First-principles data

crystal, space group, system, theory, remark, result
ScZrBi, "I4/mmm, No. 139", "Ta substituting for Zr, 1/10 substitution", DFT (PBEsol), -, "near-Fermi-level density of states (DOS, window half-width ≈ 0.4 eV) 0.914 states/eV per atom"
TiTaWRu, P4mm, -, DFT (PBEsol), -, "near-Fermi-level density of states (DOS, window half-width ≈ 0.4 eV) 0.570 states/eV per atom"
CaAg5In, "I-4m2, No. 119", "neutral He interstitial, 28 atoms per supercell", DFT (r2SCAN), -, "near-Fermi-level density of states (DOS, window half-width ≈ 0.4 eV) 0.346 states/eV per atom"
Ba2IrPtGe, "P4/nmm, No. 129", "neutral Pt monovacancy, 30 atoms per supercell", DFT (r2SCAN), -, "near-Fermi-level density of states (DOS, window half-width ≈ 0.4 eV) 0.441 states/eV per atom"
Ta3Nb2TiC6, P1, "neutral Ti-on-Nb antisite (site 1 of 2), 24-atom cell", DFT (r2SCAN), -, "near-Fermi-level density of states (DOS, window half-width ≈ 0.4 eV) 0.317 states/eV per atom"
InGa3AsSb3, "R3m, No. 160", "neutral Ga on the In site, 32 atoms per supercell", DFT (PBEsol), -, "near-Fermi-level density of states (DOS, window half-width ≈ 0.4 eV) 0.070 states/eV per atom"
Cu2Cr3TaS8, "P2/m, No. 10", -, DFT (r2SCAN), not the ground state, "near-Fermi-level density of states (DOS, window half-width ≈ 0.4 eV) 0.132 states/eV per atom; DOS spin polarization near EF 14.46 %; maximum local spin moment 2.920 μ_B"
Ba5Ga, "P4/mmm, No. 123", -, DFT (r2SCAN), -, "near-Fermi-level density of states (DOS, window half-width ≈ 0.4 eV) 1.352 states/eV per atom"
WVS2Se2, "P1, No. 1", "As substituting for S (site 4 of 4), 1/8 substitution", r2SCAN+D3(BJ), doubtful: the cell may not be fully relaxed, "near-Fermi-level density of states (DOS, window half-width ≈ 0.4 eV) 0.556 states/eV per atom"
Hf3Ge2, P4/mbm, "Ta substituting for Hf (6-fold site), 16.7% Ta", DFT (r2SCAN), -, "near-Fermi-level density of states (DOS, window half-width ≈ 0.4 eV) 0.530 states/eV per atom"
YCr2O6, "P-31m, No. 162", "Ni substituting for Cr, 1/6 substitution", DFT-LDA, -, "near-Fermi-level density of states (DOS, window half-width ≈ 0.4 eV) 0.474 states/eV per atom; DOS spin polarization near EF 86.13 %; M_tot per cell 7 μ_B; maximum local spin moment 1.236 μ_B"
Ga5AlSn, "P4/mmm, No. 123", "neutral H interstitial, 28 atoms per supercell", r2SCAN+SOC, -, "near-Fermi-level density of states (DOS, window half-width ≈ 0.4 eV) 0.341 states/eV per atom"
Ti6MoCo5, "Immm, No. 71", -, DFT (r2SCAN), -, "near-Fermi-level density of states (DOS, window half-width ≈ 0.4 eV) 0.558 states/eV per atom; DOS spin polarization near EF 55.05 %; maximum local spin moment 1.231 μ_B"
NbSe2, P63/mmc, -, GFN1-xTB (tight binding), -, "near-Fermi-level density of states (DOS, window half-width ≈ 0.4 eV) 1.004 states/eV per atom"
Ca3Cu2Ga9, "Immm, No. 71", "Si substituting for Ga (6-fold site), 11.1% Si-doped", rev-vdW-DF2, -, "near-Fermi-level density of states (DOS, window half-width ≈ 0.4 eV) 0.319 states/eV per atom"
ScPd7Ga2, "I4/mmm, No. 139", -, HSEsol, -, "near-Fermi-level density of states (DOS, window half-width ≈ 0.4 eV) 0.155 states/eV per atom"
LaScNi10, "Pmmm, No. 47", -, WC, -, "near-Fermi-level density of states (DOS, window half-width ≈ 0.4 eV) 1.254 states/eV per atom; DOS spin polarization near EF -24.52 %; maximum local spin moment 0.327 μ_B"
TiCoGe, "P31m, No. 157", "Mo substituting for Ge (next to 3 Co and 6 Ti), 1/9 substitution", DFT (r2SCAN), -, "near-Fermi-level density of states (DOS, window half-width ≈ 0.4 eV) 0.720 states/eV per atom; DOS spin polarization near EF 0.55 %"
MnNiN2, I-42d, "Fe substituting for Ni, 1 in 8", optB88-vdW, -, "near-Fermi-level density of states (DOS, window half-width ≈ 0.4 eV) 0.706 states/eV per atom"
HfZr2TiN4, "C2/m, No. 12", "neutral Hf monovacancy, 32 atoms per supercell", r2SCAN+D3(BJ)-ATM, -, "near-Fermi-level density of states (DOS, window half-width ≈ 0.4 eV) 0.274 states/eV per atom"
Ba2Au4ZnGe3, P-4m2, -, hybrid DFT (HSE06), -, "near-Fermi-level density of states (DOS, window half-width ≈ 0.4 eV) 0.358 states/eV per atom"
Ca3GaO, Pm-3m, "Cd substituting for Ga, 1 in 8", hybrid DFT (HSE06), -, "near-Fermi-level density of states (DOS, window half-width ≈ 0.4 eV) 0.414 states/eV per atom"
La9In3O2, "P-3m1, No. 164", "neutral In self-interstitial, 28 atoms per supercell", DFT (r2SCAN), -, "near-Fermi-level density of states (DOS, window half-width ≈ 0.4 eV) 0.848 states/eV per atom"
Cu3AsTe4, "I-42m, No. 121", "neutral As on the Te site, 32 atoms per supercell", hybrid DFT (HSE06), -, "near-Fermi-level density of states (DOS, window half-width ≈ 0.4 eV) 0.243 states/eV per atom"